First-principles data

With HSE06-D3(BJ)//r2SCAN+rVV10 with a CCSD(T) cluster correction, we obtain for the etch step (*O)SiF3 + CH2F2(g) → *OCH2F + SiF4(g) (CH2F2 breaking the last Si-O back bond; once the site has reacted with 2 HF) on α-cristobalite SiO2(101) with 4.9 single silanols per nm² (1.63 nm² cell) (remark: r2SCAN+rVV10 missed its lab check on barriers) a reaction barrier measured from the adsorbed initial state of 2.73 eV, an ETS (relative to separated reactants) of 2.39 eV and an Ea,rev (from adsorbed products) of 2.83 eV.